{"formula": "Y1 Zn1 Zr2", "sg": "#99", "xc": "r²SCAN", "reflectivity for light of wavelength 450 nm [%]": 51, "reflectivity for light of wavelength 550 nm [%]": 51, "reflectivity for light of wavelength 633 nm [%]": 57, "reflectivity for light of wavelength 650 nm [%]": 58}
{"formula": "Cl4 Cs1 Pb1 Rb1", "sg": "#107", "xc": "r2SCAN+rVV10 shifted to the HSE06 gap", "long-wavelength limit of the optical refractive index n∞": 1.77, "ion-clamped dielectric constant": 3.14, "n at 589 nm": 1.83, "zero-frequency electronic birefringence Δn(0)": 0.039, "double refraction for 589 nm light": 0.068, "Abbe coefficient": 15}